- NH$_2$/NH-terminated β-Si$_3$N$_4$(0001) with 6.0 NH$_2$ nm⁻² and 6.0 NH nm⁻², F atom (in F4H2MoN; bonded to Mo) of the adsorbed product of the step N-MoF5* + NH3 → N-MoF4(NH2)* + HF (earlier: MoF6 binds at N-H and loses F as HF), coverage 0.67 per nm²: r²SCAN on r²SCAN+rVV10 geometries (remark: the product may have lower forms) net Bader charge of the fluorine atom in the ground state -0.67 e
- bare ($\bar{1}$11) surface of monoclinic HfO$_2$, F atom (in F5Mo; bonded to Mo; one of 3 alike) of reacted MoF6 (split into F5Mo (on Hf and O) and F (on Hf)), coverage 0.76 per nm²: r²SCAN on r²SCAN+rVV10 geometries (remark: other products may be lower) net Bader charge of the fluorine atom in the ground state -0.56 e, range of initial-state F 1s core-level shifts among like atoms (max − min) 0.16 eV
- clean Ir(111) surface, F atom (bonded to Mo; F-Mo 1.86 Å) of intact adsorbed MoF6, coverage 0.98 per nm²: r²SCAN on r²SCAN+rVV10 geometries (remark: partly dissociated, with a bond stretched by over 18%) net Bader charge of the fluorine atom in the ground state -0.54 e
- dehydrated a-SiO$_2$ (strained, exposed Si sites, 1.4 free OH nm⁻²), F atom (bonded to Si of the surface; level with the adsorbate-free surface's top heavy atom) of reacted F2 (split into 2 × F (on Si)), coverage 0.69 per nm²: r²SCAN on r²SCAN+rVV10 geometries (remark: one small patch, and a learned potential made the glass; the surface is metastable, as it has a lower form; other products may be lower) net Bader charge of the fluorine atom in the ground state -0.83 e, Bader charge on F in the core-hole state, including the charge of the hole 0.01 e, Bader electrons gained by the adsorbate upon core-hole creation (overestimates the charge transfer) 0.16
- hydroxylated α-Al2O3(0001), with 15.3 bridging OH per nm², F atom (in F4HMoO; bonded to Mo; accepting an H bond from O; one of 3 alike) of the adsorbed product of the step O-MoF5* + H2O → O-MoF4(OH)* + HF (earlier: MoF6 binds at O-H and loses F as HF), coverage 0.73 per nm²: r²SCAN on r²SCAN+rVV10 geometries (remark: the product may have lower forms) net Bader charge of the fluorine atom in the ground state -0.63 e, range of initial-state F 1s core-level shifts among like atoms (max − min) 0.24 eV
- Si(100)-(2×1):H,OH with one of each on every dimer and all OH along the same edge of the row, F atom (in F4S, which has no bond to the surface; bonded to S; one of 2 alike) of reacted SF6 (split into F4S (with no bond to the surface) and 2 × F (on Si)), coverage 0.85 per nm²: r²SCAN on r²SCAN+rVV10 geometries (remark: other products may be lower) net Bader charge of the fluorine atom in the ground state -0.66 e
- Ru(0001) surface with a monolayer of hydrogen adsorbed at fcc hollow sites, F atom (in CHF; bonded to C) of reacted CF (turned into CHF (with H from the slab, on Ru)), coverage 0.99 per nm²: r²SCAN on r²SCAN+rVV10 geometries (remark: other products may be lower) net Bader charge of the fluorine atom in the ground state -0.67 e, Bader charge on F in the core-hole state, including the charge of the hole 0.00 e, Bader electrons gained by the adsorbate upon core-hole creation (overestimates the charge transfer) 0.65
- Mo(110) slab with a p(2×1) array of O adatoms in threefold-coordinated hollows (½ monolayer), F atom (bonded to 2 Mo of the surface; one of 2 alike) of reacted SF6 (split into F3S (on O) and 3 × F (on Mo)), coverage 0.89 per nm²: r²SCAN on r²SCAN+rVV10 geometries (remark: other products may be lower) net Bader charge of the fluorine atom in the ground state -0.69 e, Bader charge on F in the core-hole state, including the charge of the hole -0.04 e, Bader electrons gained by the adsorbate upon core-hole creation (overestimates the charge transfer) 0.39, range of initial-state F 1s core-level shifts among like atoms (max − min) 0.19 eV
- clean RuAl(110), F atom (bonded to Si) of intact adsorbed SiF4, coverage 1.00 per nm²: r²SCAN on r²SCAN+rVV10 geometries (remark: partly dissociated, with a bond stretched by over 18%; at best metastable, as a reacted form is lower) net Bader charge of the fluorine atom in the ground state -0.83 e, Bader charge on F in the core-hole state, including the charge of the hole -0.04 e, Bader electrons gained by the adsorbate upon core-hole creation (overestimates the charge transfer) 0.63
- 4H-SiC(0001), with one OH on each top Si atom, F atom (bonded to Hf; accepting an H bond from O; one of 3 alike) of intact adsorbed HfF4, coverage 1.02 per nm²: r²SCAN on r²SCAN+rVV10 geometries (remark: an idealized termination) net Bader charge of the fluorine atom in the ground state -0.73 e, Bader charge on F in the core-hole state, including the charge of the hole 0.02 e, Bader electrons gained by the adsorbate upon core-hole creation (overestimates the charge transfer) 0.14
- bare NiSi(010), in the setting Pnma, whose b is the shortest axis, F atom (bonded to W, and to Si of the surface; F-W 2.25 Å, F-surface Si 1.68 Å) of intact adsorbed WF6, coverage 0.89 per nm²: r²SCAN on r²SCAN+rVV10 geometries (remark: the thin slab distorts; the surface is metastable, as it has a lower form; partly dissociated, with a bond stretched by over 18%; at best metastable, as a reacted form is lower) net Bader charge of the fluorine atom in the ground state -0.86 e, Bader charge on F in the core-hole state, including the charge of the hole -0.11 e, Bader electrons gained by the adsorbate upon core-hole creation (overestimates the charge transfer) 0.49
- clean TiN(100), F atom (in C4F6; bonded to C; F-C 1.30 Å; one of 2 alike) of reacted octafluorocyclobutane (split into C4F6 (on Ti) and 2 × F (on Ti)), coverage 0.86 per nm²: r²SCAN on r²SCAN+rVV10 geometries (remark: other products may be lower; a charge-transfer final state, so the main line may lie higher) Bader charge on F in the core-hole state, including the charge of the hole -0.01 e, Bader electrons gained by the adsorbate upon core-hole creation (overestimates the charge transfer) 0.80